First-principles data

## LaZnAlC2 (P3m1), temperature: 300
Boltzmann equation in PET-MAD, on a structure that the potential relaxed and DFT didn't results
proportion of lattice thermal conductivity due to interband phonon tunnelling at 300 K (Boltzmann transport, machine-learned interatomic potential): 1.25 %
MLIP-BTE ratio of four-phonon to total scattering for heat-conducting modes at T = 300 K: 4.3 %
MFP below which phonons contribute 50% of κ_lat at 300 K (ML potential, BTE): 56.9 nm
κ_L along a at 300 K (MLIP, BTE): 10.55 W/mK
lattice thermal conductivity along the b axis at 300 K from the Boltzmann transport equation with a machine-learning potential: 10.55 W/mK
lattice thermal conductivity along [001] at 300 K obtained by solving the BTE with MLIP force constants: 8.23 W/mK

## Mg3Zn5O8 (P3m1), temperature: 300
Boltzmann equation in PET-MAD, on a structure that the potential relaxed and DFT didn't results
proportion of lattice thermal conductivity due to interband phonon tunnelling at 300 K (Boltzmann transport, machine-learned interatomic potential): 1.00 %
MLIP-BTE ratio of four-phonon to total scattering for heat-conducting modes at T = 300 K: 7.0 %
MFP below which phonons contribute 50% of κ_lat at 300 K (ML potential, BTE): 60.1 nm
κ_L along a at 300 K (MLIP, BTE): 36.84 W/mK
lattice thermal conductivity along the b axis at 300 K from the Boltzmann transport equation with a machine-learning potential: 36.84 W/mK
lattice thermal conductivity along [001] at 300 K obtained by solving the BTE with MLIP force constants: 15.68 W/mK

## CsSc2TaO6 (R-3), temperature: 300
Boltzmann equation in PET-MAD, on a structure that the potential relaxed and DFT didn't results
proportion of lattice thermal conductivity due to interband phonon tunnelling at 300 K (Boltzmann transport, machine-learned interatomic potential): 8.00 %
MLIP-BTE ratio of four-phonon to total scattering for heat-conducting modes at T = 300 K: 6.0 %
MFP below which phonons contribute 50% of κ_lat at 300 K (ML potential, BTE): 19.1 nm
κ_L along a at 300 K (MLIP, BTE): 4.98 W/mK
lattice thermal conductivity along the b axis at 300 K from the Boltzmann transport equation with a machine-learning potential: 4.98 W/mK
lattice thermal conductivity along [001] at 300 K obtained by solving the BTE with MLIP force constants: 0.96 W/mK

## CuCrS2 (R3m), temperature: 300
Boltzmann equation in PET-OMat, on a structure that the potential relaxed and DFT didn't results
proportion of lattice thermal conductivity due to interband phonon tunnelling at 300 K (Boltzmann transport, machine-learned interatomic potential): 7.39 %
MLIP-BTE ratio of four-phonon to total scattering for heat-conducting modes at T = 300 K: 18.5 %
MFP below which phonons contribute 50% of κ_lat at 300 K (ML potential, BTE): 24.3 nm
κ_L along a at 300 K (MLIP, BTE): 2.60 W/mK
lattice thermal conductivity along the b axis at 300 K from the Boltzmann transport equation with a machine-learning potential: 2.60 W/mK
lattice thermal conductivity along [001] at 300 K obtained by solving the BTE with MLIP force constants: 1.70 W/mK

## MgW2O6 (P42/mnm), temperature: 300, grain: 50
Boltzmann equation in PET-MAD, on a structure that the potential relaxed and DFT didn't results
proportion of lattice thermal conductivity due to interband phonon tunnelling at 300 K (Boltzmann transport, machine-learned interatomic potential): 3.70 %
MLIP-BTE ratio of four-phonon to total scattering for heat-conducting modes at T = 300 K: 5.8 %
MFP below which phonons contribute 50% of κ_lat at 300 K (ML potential, BTE): 39.7 nm
κ_L along a at 300 K (MLIP, BTE): 10.41 W/mK
lattice thermal conductivity along the b axis at 300 K from the Boltzmann transport equation with a machine-learning potential: 10.41 W/mK
lattice thermal conductivity along [001] at 300 K obtained by solving the BTE with MLIP force constants: 8.75 W/mK

## SrCaHgSbAs (Cmc21), temperature: 300
Boltzmann equation in PET-MAD, on a structure that the potential relaxed and DFT didn't results
proportion of lattice thermal conductivity due to interband phonon tunnelling at 300 K (Boltzmann transport, machine-learned interatomic potential): 10.65 %
MLIP-BTE ratio of four-phonon to total scattering for heat-conducting modes at T = 300 K: 7.9 %
MFP below which phonons contribute 50% of κ_lat at 300 K (ML potential, BTE): 24.7 nm
κ_L along a at 300 K (MLIP, BTE): 1.37 W/mK
lattice thermal conductivity along the b axis at 300 K from the Boltzmann transport equation with a machine-learning potential: 0.76 W/mK
lattice thermal conductivity along [001] at 300 K obtained by solving the BTE with MLIP force constants: 0.88 W/mK

## PtSiS (R3m), temperature: 300
Boltzmann equation in PET-MAD, on a structure that the potential relaxed and DFT didn't results
proportion of lattice thermal conductivity due to interband phonon tunnelling at 300 K (Boltzmann transport, machine-learned interatomic potential): 0.22 %
MLIP-BTE ratio of four-phonon to total scattering for heat-conducting modes at T = 300 K: 8.2 %
MFP below which phonons contribute 50% of κ_lat at 300 K (ML potential, BTE): 156.7 nm
κ_L along a at 300 K (MLIP, BTE): 46.04 W/mK
lattice thermal conductivity along the b axis at 300 K from the Boltzmann transport equation with a machine-learning potential: 46.04 W/mK
lattice thermal conductivity along [001] at 300 K obtained by solving the BTE with MLIP force constants: 19.61 W/mK

## Sn2Ge (Pnna), temperature: 300
Boltzmann equation in PET-MAD, on a structure that the potential relaxed and DFT didn't results
proportion of lattice thermal conductivity due to interband phonon tunnelling at 300 K (Boltzmann transport, machine-learned interatomic potential): 1.52 %
MLIP-BTE ratio of four-phonon to total scattering for heat-conducting modes at T = 300 K: 10.7 %
MFP below which phonons contribute 50% of κ_lat at 300 K (ML potential, BTE): 385.9 nm
κ_L along a at 300 K (MLIP, BTE): 8.45 W/mK
lattice thermal conductivity along the b axis at 300 K from the Boltzmann transport equation with a machine-learning potential: 11.66 W/mK
lattice thermal conductivity along [001] at 300 K obtained by solving the BTE with MLIP force constants: 11.09 W/mK

## CuHgO2 (C2/m), temperature: 300, grain: 50
Boltzmann equation in PET-OMat, on a structure that the potential relaxed and DFT didn't results
proportion of lattice thermal conductivity due to interband phonon tunnelling at 300 K (Boltzmann transport, machine-learned interatomic potential): 1.20 %
MLIP-BTE ratio of four-phonon to total scattering for heat-conducting modes at T = 300 K: 13.1 %
MFP below which phonons contribute 50% of κ_lat at 300 K (ML potential, BTE): 25.1 nm
κ_L along a at 300 K (MLIP, BTE): 3.21 W/mK
lattice thermal conductivity along the b axis at 300 K from the Boltzmann transport equation with a machine-learning potential: 17.47 W/mK
lattice thermal conductivity along [001] at 300 K obtained by solving the BTE with MLIP force constants: 9.69 W/mK

## Ca2LuTaO6 (P21), temperature: 300
Boltzmann equation in PET-MAD, on a structure that the potential relaxed and DFT didn't results
proportion of lattice thermal conductivity due to interband phonon tunnelling at 300 K (Boltzmann transport, machine-learned interatomic potential): 37.07 %
MLIP-BTE ratio of four-phonon to total scattering for heat-conducting modes at T = 300 K: 8.1 %
MFP below which phonons contribute 50% of κ_lat at 300 K (ML potential, BTE): 18.3 nm
κ_L along a at 300 K (MLIP, BTE): 1.82 W/mK
lattice thermal conductivity along the b axis at 300 K from the Boltzmann transport equation with a machine-learning potential: 1.71 W/mK
lattice thermal conductivity along [001] at 300 K obtained by solving the BTE with MLIP force constants: 1.56 W/mK

## SiC (F-43m), temperature: 300, grain: 20
Boltzmann equation in PET-MAD, on a structure that the potential relaxed and DFT didn't results
proportion of lattice thermal conductivity due to interband phonon tunnelling at 300 K (Boltzmann transport, machine-learned interatomic potential): 1.34 %
MLIP-BTE ratio of four-phonon to total scattering for heat-conducting modes at T = 300 K: 2.0 %
MFP below which phonons contribute 50% of κ_lat at 300 K (ML potential, BTE): 664.2 nm
κ_L along a at 300 K (MLIP, BTE): 484.34 W/mK
lattice thermal conductivity along the b axis at 300 K from the Boltzmann transport equation with a machine-learning potential: 484.34 W/mK
lattice thermal conductivity along [001] at 300 K obtained by solving the BTE with MLIP force constants: 484.34 W/mK
experimental value: thermal conductivity = 5 W/(cm K) (β (cubic, 3C)), thermal conductivity = 490 W/(m K) (β (3C), single crystal, 300 K)

## CuCdPtSnO6 (Pmma), temperature: 300
Boltzmann equation in PET-MAD, on a structure that the potential relaxed and DFT didn't results
proportion of lattice thermal conductivity due to interband phonon tunnelling at 300 K (Boltzmann transport, machine-learned interatomic potential): 2.14 %
MLIP-BTE ratio of four-phonon to total scattering for heat-conducting modes at T = 300 K: 9.3 %
MFP below which phonons contribute 50% of κ_lat at 300 K (ML potential, BTE): 47.7 nm
κ_L along a at 300 K (MLIP, BTE): 12.10 W/mK
lattice thermal conductivity along the b axis at 300 K from the Boltzmann transport equation with a machine-learning potential: 20.69 W/mK
lattice thermal conductivity along [001] at 300 K obtained by solving the BTE with MLIP force constants: 8.16 W/mK